First-principles data

r2SCAN+rVV10 gives a substrate-free Hf$_{0.5}$Zr$_{0.5}$O$_2$ film 8 cation layers thick, cut parallel to the (011) plane of the monoclinic P21/c crystal (3 NH$_3$ adsorbed on each side of the slab per 38 Å² cell, alternating Hf and Zr cation planes) (remark: not checked against measurements; sensitive to the arrangement of H) an average bond length in cation layer 7 from the surface with the higher vacuum level of 2.130 Å and an average bond length in cation layer 8 from the surface with the higher vacuum level of 2.150 Å.